DFT results

r2SCAN meta-GGA run on amorphous InGaZnO₄ with a low mass density of 5.24 g cm⁻³, O atom (bonded to 3 In; 3.54 Å from the defect) at an O vacancy holding one H (charge +1; as H on metal; the missing O was bonded to 1 In and 2 Zn; nearest metals Zn at 1.8 Å, In at 2.2 Å, Zn at 2.9 Å, Ga at 3.1 Å and Ga at 3.2 Å) (remark: such values missed their lab check; a learned potential made the glass) finished: electric quadrupole coupling constant C_Q of the O-17 nucleus = 4.84 MHz, asymmetry η_Q of the quadrupole coupling tensor = 0.60
RPBE run on a single Cu adatom on Ta(110) with In in a quarter of its top layer (remark: the same calculation in r2SCAN+rVV10 missed its lab check on metal adatoms; the added element's arrangement is assumed) finished: ΔE_ads from the free atom (negative = exothermic) = -3.062 eV